Simulation summary

Formula & Space group & Functional & E_form [eV atom⁻¹] \\
\hline
tetragonal Sr2CaInO & P4/mmm, #123 & MACE-MPA-0 (machine-learned potential) & -1.38 \\